Q: What does r2SCAN give for a (010)-oriented surface of monoclinic HfTlS2F (space group P2_1/m) (film thickness 7.3 Å)?
A: The computed smallest direct gap is 2.849 eV.

Task: estimate the HSE06 result for a (100)-oriented surface of tetragonal AgK4Cl5 (space group I4) (film thickness 9.5 Å).
Answer: computed smallest direct gap 4.877 eV

Q: What does HSE06+D3(BJ) give for monoclinic Sn4TiS8Se2 (space group C2/m)?
A: The computed smallest direct gap is 1.492 eV.

Q: What does MS-PBEl give for a (11-20)-oriented surface of rhombohedral Al3GaBAs5 (space group R3m) (film thickness 3.9 Å)?
A: The computed smallest direct gap is 1.950 eV.

Task: estimate the N12-SX result for a (11-20)-oriented surface of rhombohedral KCs4H5 (space group R-3m) (film thickness 4.3 Å).
Answer: computed smallest direct gap 2.856 eV

Q: What does sX-LDA give for a (001)-oriented surface of tetragonal NaBH4 (space group P4_2/nmc) (film thickness 11.6 Å)?
A: The computed smallest direct gap is 6.602 eV.

Q: What does HISS give for a (11-20)-oriented surface of trigonal AlGa2InP4 (space group P3m1) (film thickness 9.8 Å)?
A: The computed smallest direct gap is 2.714 eV.

Task: estimate the HSE06 result for cubic IrCs3H6 (space group Fm-3m).
Answer: computed smallest direct gap 4.164 eV